ZrPd (No. 63) by r2SCAN meta-GGA (remark: has imaginary modes; without LO-TO splitting) => highest-frequency Γ mode without LO–TO splitting 184 1/cm
Cs2SnSe3 (C2/m) by r2SCAN+rVV10 (remark: without LO-TO splitting) => highest-frequency Γ mode without LO–TO splitting 269 1/cm